Simulation summary

Calculations on the band of the bend of SH bonded to Ge (one mode per cell) at the reacting site after the step S-H* + MoO2Cl2 → S-MoO2Cl* + HCl on dimerized Ge(100)-(2×1) slab with one Ge–SH and one Ge–H bond per dimer (all Ge–SH on the same side of the row) (1.3 nm² surface cell) with r2SCAN+rVV10 (remark: the product may have lower forms) yield a harmonic frequency of 739 cm^-1 and a harmonic frequency ω of the deuterated analog (D for H) of 538 cm^-1. With GGA-PBEsol, we obtain for the band of the rock of CH3 bonded to N (the 2nd highest in wavenumber of 4 such; one mode per cell) at the reacting site after the step SiMe3(NMe2) → SiMe3* + NMe2* on bare Mo(110) (1.1 nm² cell) (remark: such values missed their lab check in r2SCAN+rVV10; the product may have lower forms) a harmonic frequency of 1073 cm^-1. Calculations on the band of the bend of NH bonded to two Si (the lower in wavenumber of 2 such; one mode per cell) at the reacting site before the step N-H* + N-Hf(NH2)3* → (N)2Hf(NH2)2* + NH3 (earlier: HfCl4 binds at N-H and loses Cl as HCl, then NH3 replaces the grafted group's Cl with NH2, releasing HCl (three times)) on β-Si3N4(0001) covered with NH2 (6.0 nm⁻²) and NH (6.0 nm⁻²) (1.5 nm² surface cell) with rev-vdW-DF2 (remark: such values missed their lab check in r2SCAN+rVV10) yield a harmonic frequency of 1183 cm^-1. With r2SCAN+rVV10, we obtain for the band of the Si-O stretch of OH bonded to Si (mixed with the motion of the slab's own bonds; 3 modes per cell) at the reacting site after the step Hf-O-H* + ZnEt2 → Hf-O-ZnEt* + C2H6 (earlier: HfCl4 binds at O-H and loses Cl as HCl, then H2O replaces the grafted group's Cl with OH, releasing HCl (three times)) on α-cristobalite SiO2(101) with a single-silanol density of 4.9 nm⁻² (1.6 nm² surface cell) (remark: such values missed their lab check in r2SCAN+rVV10; the product may have lower forms) an intensity-weighted mean harmonic frequency of 946 cm^-1 and a harmonic frequency ω of the deuterated analog (D for H) of 946 cm^-1. With r²SCAN, we obtain for a substitutional silicon impurity at the hafnium site next to a hafnium vacancy in monoclinic hafnia [P2_1/c] (charge -3, C1 symmetry, local vibrational mode: the 2nd highest of 3, mainly a stretch of O-Si) (remark: its lab check passed, but had no case like this) a harmonic vibrational frequency of 1018 cm^-1, a harmonic frequency with the defect's ²⁸Si replaced by ³⁰Si of 1011 cm^-1 and an ω_harm (¹⁶O→¹⁸O, one O at 1.59 Å from defect Si) of 983 cm^-1. Calculations on N on O's site next to Sc on Hf's site in HfZrO4 [Pc] (polar orthorhombic phase, Hf and Zr in alternate (001) planes, charge +1, at a 3-fold site of O, C1 symmetry, local vibrational mode: the only one, mainly a stretch of O-N) with PBEsol at r2SCAN's lattice (remark: its lab check passed, but had no case like this) yield a harmonic vibrational frequency of 985 cm^-1. With r2SCAN+rVV10, we obtain for the band of the C-C stretch of CH3 bonded to C (mixed with the rock of CH3 bonded to C; antisymmetric N-C stretch of CH2 bonded to C and N; the higher in wavenumber of 2 such; one mode per cell) at the reacting site before the step O-H* + O-SiH2(NEt2)* → (O)2SiH2* + HNEt2 (earlier: SiH2(NEt2)2 binds at O-H and loses NEt2 as HNEt2) on a-InGaZnO4 terminated by OH at an areal density of 6.9 nm⁻² (1.2 nm² surface cell) (remark: such values missed their lab check in r2SCAN+rVV10; one small patch, and a learned potential made the glass) a harmonic frequency of 1071 cm^-1. Calculations on interstitial carbon next to interstitial carbon in carbon [Fd-3m] (charge -1, C1 symmetry, local vibrational mode: the 3rd highest of 9 found about its light atoms, mainly a stretch of C-C) with r²SCAN yield a harmonic vibrational frequency of 1746 cm^-1, a harmonic frequency with both ¹²C atoms of the defect replaced by ¹³C of 1710 cm^-1 and a harmonic frequency with one ¹²C atom 1.35 Å from the defect's C replaced by ¹³C of 1722 cm^-1. Calculations on a substitutional niobium impurity at the tungsten site next to a substitutional phosphorus impurity at the selenium site in 2H-tungsten diselenide (2H polytype, at the measured lattice, charge 0, Cs symmetry, local vibrational mode: the 3rd highest of 3, mainly a stretch of W-P) with r²SCAN yield a harmonic vibrational frequency of 360 cm^-1. Calculations on the band of the bend of CH bonded to two C and Co (the 5th highest in wavenumber of 6 such; 2 modes per cell) at the reacting site after the step CoCp(CO)2 → Co(C5H5)(CO)* + CO* on pristine Ru(0001) slab (1.0 nm² surface cell) with r2SCAN+rVV10 (remark: such values missed their lab check in r2SCAN+rVV10; the product may have lower forms) yield an intensity-weighted mean harmonic frequency of 921 cm^-1 and a harmonic frequency ω of the deuterated analog (D for H) of 738 cm^-1. Calculations on the band of the Si-N stretch of NH bonded to Al and Si (mixed with the skeletal bend at Si bonded to three C and N; one mode per cell) at the reacting site after the step N-H* + SiMe3(NMe2) → N-SiMe3* + HNMe2 on AlN(10-10) with 1 ML NH2 atop surface Al and 1 ML H atop surface N (one per site) (0.9 nm² surface cell) with GGA-PBEsol (remark: the product may have lower forms) yield a harmonic frequency of 905 cm^-1. Calculations on the band of the bend of SiH bonded to three Si (4 modes per cell) beside the reacting site before the step SiHCl3(g) → SiHCl2* + Cl* (at two bonded surface atoms (bare Ge and bare Ge)) on otherwise H-passivated (110) surface of Si (1.3 nm² surface cell) with GGA-PBEsol yield an intensity-weighted mean harmonic frequency of 585 cm^-1.